Calculated properties

| Compound | Space group | Case | Theory | Remark | Result |
|---|---|---|---|---|---|
| ReO3-type WO₃ | - | neutral O vacancy (VO), 32 atoms/cell | DFT-PBE | doubtful: the moment doesn't fit the electron count, so bands are partly filled on this k-mesh | total magnetic moment per cell 0.667 Bohr magnetons; maximum site-projected spin moment 0.171 Bohr magnetons |
| SnGe₂O₆ | C2/c | vanadium incorporated on the Sn sublattice, sublattice concentration 1/4 | RPBE | - | total magnetic moment per cell 1 Bohr magnetons; maximum site-projected spin moment 0.925 Bohr magnetons |
| InAl₂N₃ | P6₃mc | O incorporated on the N sublattice (ON) (next to 1 Al and 3 In), sublattice concentration 1/18 | DFT-PBEsol | doubtful | total magnetic moment per cell 0.440 Bohr magnetons; maximum site-projected spin moment 0.048 Bohr magnetons |
| Ge3Si3N8 | C2 | Sb substituting for Ge (site 1 of 2), 1 in 6 | DFT-PBE | doubtful: the k-mesh, or the interpolation on it, may be too coarse | total magnetic moment per cell 0.925 Bohr magnetons |
| InGaAl₂P₄ | P4̄2m | neutral In vacancy (VIn), 32 atoms/cell | DFT-PBEsol | doubtful: the moment doesn't fit the electron count, so bands are partly filled on this k-mesh | total magnetic moment per cell 1.889 Bohr magnetons; maximum site-projected spin moment 0.142 Bohr magnetons |
| Ge₇Si | R3m | neutral Si vacancy (VSi), 32 atoms/cell | DFT-PBE | - | total magnetic moment per cell 0.064 Bohr magnetons; maximum site-projected spin moment 0.004 Bohr magnetons |
| Si₃H | - | neutral H vacancy (VH) in a sheet, 32 atoms/cell | DFT-PBEsol | - | total magnetic moment per cell 1 Bohr magnetons; maximum site-projected spin moment 0.223 Bohr magnetons |
| rhombohedral Cr2S3 | R-3 | P substituting for S, 1 in 18 | DFT-r2SCAN | - | total magnetic moment per cell 1.004 Bohr magnetons; maximum site-projected spin moment 2.947 Bohr magnetons |
| Ga2AlP3 | P3m1 | neutral Ga interstitial, 36-atom cell | revPBE | doubtful | total magnetic moment per cell 0.078 Bohr magnetons; maximum site-projected spin moment 0.003 Bohr magnetons |
| Ge₂SiN₄ | I4̄2d | neutral N vacancy (VN), 28 atoms/cell | DFT-r2SCAN | - | total magnetic moment per cell 1 Bohr magnetons; maximum site-projected spin moment 0.254 Bohr magnetons |
| BPS4 | I222 | neutral P-on-S antisite, under +2.4% of biaxial strain in the (001) plane, 36-atom cell | r²SCAN+D3(BJ) | - | total magnetic moment per cell 1 Bohr magnetons; maximum site-projected spin moment 0.293 Bohr magnetons |
| schiavinatoite (BNbO₄) | - | neutral B vacancy (VB), 36 atoms/cell | DFT (LDA) | doubtful: the moment doesn't fit the electron count, so bands are partly filled on this k-mesh | total magnetic moment per cell 2.844 Bohr magnetons; maximum site-projected spin moment 0.481 Bohr magnetons |
| Mg₂Cd₂ZnTe₅ | Cm | neutral Cd vacancy (VCd) (site 1 of 2), 30 atoms/cell | DFT-r2SCAN | doubtful: the moment doesn't fit the electron count, so bands are partly filled on this k-mesh | total magnetic moment per cell 1.496 Bohr magnetons; maximum site-projected spin moment 0.340 Bohr magnetons |
| SnGe3Se2Te2 | P1 | neutral Te vacancy (next to 5 Ge and 1 Sn), 32-atom cell | DFT-PBEsol | doubtful | total magnetic moment per cell 0.167 Bohr magnetons; maximum site-projected spin moment 0.017 Bohr magnetons |
| SrCu₂O₂ | Fddd | Lu incorporated on the Sr sublattice (LuSr), sublattice concentration 1/6 | LAK | doubtful | total magnetic moment per cell 0.336 Bohr magnetons; maximum site-projected spin moment 0.012 Bohr magnetons |
| GaAl₃N₄ | C222 | neutral Al vacancy (VAl) (site 2 of 2), -2.4% biaxial strain in the (110) plane (cubic {100}), 32-atom supercell | DFT-PBEsol | doubtful: the cell, or its vacuum, may be too small for this result | total magnetic moment per cell 0.498 Bohr magnetons; maximum site-projected spin moment 0.161 Bohr magnetons |
| GaN | Cmc2₁ | Mg incorporated on the Ga sublattice (MgGa), doped at 1 in 16, biaxially strained by -1.2% in the (112̄0) plane | DFT (LDA) | doubtful | total magnetic moment per cell 0.245 Bohr magnetons; maximum site-projected spin moment 0.027 Bohr magnetons |
| 3R-LaCuO₂ | - | Zn incorporated on the Cu sublattice (ZnCu), x_Zn = 12.5% | PW91 | doubtful: a missing or small moment may come from starting with too little spin, or none | total magnetic moment per cell 0.000 Bohr magnetons; maximum site-projected spin moment 0.000 Bohr magnetons |
| InGaAlP3 | P3m1 | Cd substituting for In, 1 in 4 | DFT-PBEsol | doubtful: the moment doesn't fit the electron count, so bands are partly filled on this k-mesh | total magnetic moment per cell 0.592 Bohr magnetons; maximum site-projected spin moment 0.066 Bohr magnetons |
| LiAlS₂ | R3m | Mg incorporated on the Al sublattice (MgAl), sublattice concentration 1/7 | rSCAN | doubtful: the moment doesn't fit the electron count, so bands are partly filled on this k-mesh | total magnetic moment per cell 0.747 Bohr magnetons; maximum site-projected spin moment 0.145 Bohr magnetons |
| In₇As₆Sb | I4̄m2 | neutral In vacancy (VIn) (site 4 of 4), 28 atoms/cell | PBE+D3 | doubtful | total magnetic moment per cell 0.000 Bohr magnetons; maximum site-projected spin moment 0.000 Bohr magnetons |
| SnBiSbTe₄ | - | neutral Sb vacancy (VSb) in a sheet, 28 atoms/cell | DFT-PBE | doubtful: the moment doesn't fit the electron count, so bands are partly filled on this k-mesh | total magnetic moment per cell 0.760 Bohr magnetons; maximum site-projected spin moment 0.063 Bohr magnetons |
| Na₃VO₄ | I4̄2m | Mo incorporated on the vanadium sublattice (Mo_{V}), doped at 1 in 4, biaxially strained by +2.4% in the (001) plane | DFT-PBEsol | - | total magnetic moment per cell 1 Bohr magnetons |
| HgZnO2 | P3m1 | P substituting for O (4-fold site), 1 in 18 | WC | - | total magnetic moment per cell 1.067 Bohr magnetons; maximum site-projected spin moment 0.318 Bohr magnetons |
| LiTaO₃ | Cmcm | F incorporated on the O sublattice (FO) (next to 2 Li and 1 Ta), x_F = 16.7% | DFT-PBEsol | doubtful | total magnetic moment per cell 0.216 Bohr magnetons; maximum site-projected spin moment 0.080 Bohr magnetons |
| AuCu₂I₃ | P3m1 | neutral I vacancy (VI) (site 3 of 6), 36 atoms/cell | DFT (LDA) | doubtful | total magnetic moment per cell 0.004 Bohr magnetons; maximum site-projected spin moment 0.000 Bohr magnetons |
| zinc-blende MgSe | F-43m | I substituting for Se, 12.5% I | PBE+D3(BJ) | doubtful: the moment doesn't fit the electron count, so bands are partly filled on this k-mesh | total magnetic moment per cell 0.747 Bohr magnetons; maximum site-projected spin moment 0.013 Bohr magnetons |
| rhombohedral BiFeO₃ | - | Ni incorporated on the Fe sublattice (NiFe), sublattice concentration 1/6 | optB88-vdW | - | total magnetic moment per cell 2 Bohr magnetons; maximum site-projected spin moment 3.568 Bohr magnetons |
| Fe₂Se₃O₉ | P6₃/m | neutral Fe vacancy (VFe), 28 atoms/cell | BLYP | not the ground state; doubtful: the moment doesn't fit the electron count, so bands are partly filled on this k-mesh | total magnetic moment per cell 11.82 Bohr magnetons; maximum site-projected spin moment 3.692 Bohr magnetons |
| LiNiVO₄ | Cmcm | Cd incorporated on the Li sublattice (Cd_{Li}), sublattice concentration 1/4 | DFT-PBE | - | total magnetic moment per cell 6.997 Bohr magnetons; maximum site-projected spin moment 1.456 Bohr magnetons |
| MgGeN₂ | P3m1 | neutral Ge vacancy (VGe), biaxial ε∥ = +2%, (0001) plane in the ordered lattice's basis, cell size 36 atoms | DFT-PBEsol | - | total magnetic moment per cell 3.999 Bohr magnetons; maximum site-projected spin moment 0.920 Bohr magnetons |
| SnGe₂Si₅ | R3m | neutral Sn vacancy (VSn), 32 atoms/cell | DFT-PBE | doubtful: the moment doesn't fit the electron count, so bands are partly filled on this k-mesh | total magnetic moment per cell 1.04 Bohr magnetons; maximum site-projected spin moment 0.095 Bohr magnetons |